DFT results

When sodium silver titanium sulfide (NaAg3TiS4) (#215) is calculated with GGA-PBEsol, the hole mass (harmonic mean over directions) is 0.660 m_e, the shear modulus (Hill average) is 13.25 GPa, the Young's modulus (Hill average) is 35.86 GPa, the elastic constant C11 is 69.83 GPa and the elastic constant C12 is 26.09 GPa. When Mg3HgO4 (C2/m) is calculated with GGA-PBEsol, the hole mass (harmonic mean over directions) is 1.207 m_e, the shear modulus (Hill average) is 59.25 GPa, the Young's modulus (Hill average) is 156.2 GPa, the Poisson's ratio (Hill average) is 0.319 and the longitudinal speed of sound in a polycrystal is 5.834 km/s. We ran TM on indium gallium molybdenum oxide (InGaMo2O8) (#164) and found that its hole mass (harmonic mean over directions) is 1.787 m_e. When calcium iridium hydride (Ca2IrH5) (#107) is calculated with r²SCAN+rVV10, the hole mass (harmonic mean over directions) is 0.999 m_e. We ran GGA-PBEsol on HgIn4P4Se (R3m) (remark: doubtful: the gap is so narrow that the bands may be inverted) and found that its hole mass (harmonic mean over directions) is 0.074 m_e. We ran mBJ on Mg5Se3Te2 (#44) and found that its hole mass (harmonic mean over directions) is 0.746 m_e. When cadmium metastannate (CdSnO3) (#63) is calculated with N12, the hole mass (harmonic mean over directions) is 2.754 m_e. When CaMg5P4 (P-3m1) is calculated with GGA-PBEsol, the hole mass (harmonic mean over directions) is 0.309 m_e, the shear modulus (Hill average) is 35.55 GPa, the Young's modulus (Hill average) is 89.49 GPa, the elastic constant C11 is 117.0 GPa and the elastic constant C12 is 49.76 GPa. When Rb2Au2SeS3 (#38) is calculated with r2SCAN meta-GGA (remark: doubtful), the hole mass (harmonic mean over directions) is 0.995 m_e. We ran GGA-PBEsol on Cd5OTe4 (I-4m2) and found that its hole mass (harmonic mean over directions) is 0.692 m_e, its shear modulus (Hill average) is 11.58 GPa, its Young's modulus (Hill average) is 32.17 GPa, its elastic constant C11 is 75.53 GPa and its elastic constant C12 is 39.45 GPa. When the Li-Ta-Pt-Hg compound LiTaPtHg (#216) is calculated with GGA-PBEsol, the hole mass (harmonic mean over directions) is 0.406 m_e, the shear modulus (Hill average) is 56.10 GPa, the Young's modulus (Hill average) is 151.8 GPa, the elastic constant C11 is 203.0 GPa and the elastic constant C12 is 157.0 GPa. We ran r2SCAN meta-GGA on potassium tin selenide (KSnSe3) (#2) and found that its hole mass (harmonic mean over directions) is 1.225 m_e and its highest zone-centre vibration of the computed cell is 245.9 cm⁻¹. When thallium lithium calcium oxide (TlLiCa3O4) (#8) is calculated with DFT-LDA, the hole mass (harmonic mean over directions) is 1.618 m_e. We ran r²SCAN+rVV10 on lead platinum sulfide (Pb2PtS6) (#12) and found that its hole mass (harmonic mean over directions) is 0.396 m_e, its shear modulus (Hill average) is 22.30 GPa, its Young's modulus (Hill average) is 56.13 GPa and its Poisson's ratio (Hill average) is 0.259. We ran GGA-PBEsol on hafnium zirconium tin carbide (HfZr2SnC4) (#156) and found that its hole mass (harmonic mean over directions) is 1.121 m_e, its shear modulus (Hill average) is 47.26 GPa, its Young's modulus (Hill average) is 128.3 GPa, its elastic constant C11 is 225.1 GPa and its elastic constant C12 is 121.6 GPa. When cesium indium sulfide (CsInS2) (#119) is calculated with mBJ (remark: doubtful), the hole mass (harmonic mean over directions) is 1.727 m_e. When La3YO4Br2I2 (#107) is calculated with r²SCAN+D3(BJ)-ATM, the hole mass (harmonic mean over directions) is 0.947 m_e and the energy of mixing from Y2O2BrI and La2O2BrI in the P4mm structure is 5.298 meV/atom. When strontium magnesium oxide (SrMg4O5) (#12) is calculated with r²SCAN+D4, the hole mass (harmonic mean over directions) is 1.000 m_e. When calcium arsenide (Ca5As8) (#12) is calculated with DFT-LDA, the hole mass (harmonic mean over directions) is 0.231 m_e. We ran revTPSS on GaAl2SbP2 (#8) (remark: doubtful) and found that its hole mass (harmonic mean over directions) is 0.390 m_e. When silver copper sulfide (Ag3CuS2) (#166) is calculated with SCAN+rVV10, the hole mass (harmonic mean over directions) is 0.485 m_e. We ran HISS on Sn5GeSi4 (#44) and found that its hole mass (harmonic mean over directions) is 0.132 m_e. We ran OFR2 on CdZn3Se3Te (#8) and found that its hole mass (harmonic mean over directions) is 0.278 m_e. We ran r2SCAN meta-GGA on yttrium indium selenide (YInSe2) (#160) and found that its hole mass (harmonic mean over directions) is 0.255 m_e. When InAlB2N4 (#6) is calculated with r2SCAN meta-GGA, the hole mass (harmonic mean over directions) is 0.697 m_e, the shear modulus (Hill average) is 96.78 GPa, the Young's modulus (Hill average) is 256.0 GPa, the Poisson's ratio (Hill average) is 0.323 and the longitudinal speed of sound in a polycrystal is 8.575 km/s. We ran DFT-LDA on Sr3Sc2Au2O5Se2 (#139) and found that its hole mass (harmonic mean over directions) is 0.539 m_e. When Fr2CsI3Cl6 (#12) is calculated with r2SCAN meta-GGA (remark: doubtful), the hole mass (harmonic mean over directions) is 1.552 m_e. We ran HLE17 on BeCdSe2 (I-42d) and found that its hole mass (harmonic mean over directions) is 0.538 m_e. We ran rVV10 on PtTeI2 (#11) and found that its hole mass (harmonic mean over directions) is 0.865 m_e, its shear modulus (Hill average) is 8.49 GPa, its Young's modulus (Hill average) is 22.33 GPa and its Poisson's ratio (Hill average) is 0.315. We ran WC on rock-salt CsF (Fm-3m) (+2.25% biaxial strain in the (001) plane) and found that its hole mass (harmonic mean over directions) is 1.809 m_e, its energy relative to the unstrained cell is 4.074 meV/atom and its mean in-plane stress, positive in tension is 0.995 GPa. We ran DFT-LDA on sodium lithium oxide (Na5Li3O4) (#215) (remark: doubtful) and found that its hole mass (harmonic mean over directions) is 1.553 m_e. When Pb4SSe2Te (#123) is calculated with HLE17, the hole mass (harmonic mean over directions) is 0.202 m_e.